At the r2SCAN meta-GGA level, a Ga atom (bonded to 4 O; 3.96 Å from the defect) at an O vacancy holding one H (charge -1; as H on metal; the missing O was bonded to 1 In, 1 Ga and 2 Zn; nearest metals Ga at 1.5 Å, Zn at 1.9 Å, Zn at 2.6 Å, In at 2.7 Å and Ga at 3.6 Å) in amorphous oxide with a metal composition of In:Ga:Zn = 1:3:2 (remark: such values missed their lab check; a learned potential made the glass; it may ionize in a larger cell; metals trap two of the electrons, and in HSE06 such forms are almost never as stable as charge +1; the sign means little, as η is near 1) shows a ⁷¹Ga QCC (C_Q) of 10.8 MHz and an asymmetry η_Q of the quadrupole coupling tensor of 0.92.